Computed values

formula	space group	case	theory	remark	result
C	Fd-3m	As on C's site next to a vacancy of C, charge 0, spin 1/2, about C2h symmetry, nucleus: C with 4 C at 1.54 to 1.56 Å, 2.47 Å from the atom with the most spin, mean of 4 alike	PBEsol on HSE06 geometries	-	isotropic ¹³C hyperfine coupling constant 4.84 MHz; dipolar part of the ¹³C hyperfine interaction, (A∥ − A_iso)/2 1.64 MHz; spin density integrated over the atom's Voronoi cell 0.011 electrons
bixbyite In₂O₃	-	complex of C replacing O and F replacing O, ground-state structure at each charge state q	DFT (r2SCAN)	the pair may not be bound; its two charges lie on unlike sites or axes; not checked against measurements	(3+/1+) thermodynamic transition level above the valence band edge 1.57 eV; pressure derivative of the (+3/+1) level position above the valence-band maximum -27 meV/GPa; d(E_C − E_T)/dp, +3/+1 level 61 meV/GPa